Computed values

When InAl<sub>3</sub>PAs<sub>3</sub> (space group No. 156) is calculated with DFT-r2SCAN, the formation energy from the elements is -0.55 eV per atom.